Calculated properties

atomic N adsorbed on fluorinated bixbyite Y2O3(111), with 3.1 bridging F per nm², adsorbate surface density 0.52 × 10¹⁸ m⁻² by RPBE-D3//r2SCAN+rVV10 (remark: not checked against measurements; a bond of the surface opens) -> adsorption energy, defined as E(adsorbate/surface) − E(surface) − E(free adsorbate) -1.90 eV, adsorption energy relative to ½ N2 3.16 eV